DFT results

At the RPBE level, Pt transport along the (10-11)/[1-210] symmetric tilt grain boundary in hexagonal close-packed Ru (remark: the same calculation in r2SCAN missed its lab check) shows a migration energy of the substitutional platinum–ruthenium vacancy complex along [1-210] of 1.90 eV and a migration energy of the substitutional platinum–ruthenium vacancy complex along [10-1-2] of 2.46 eV.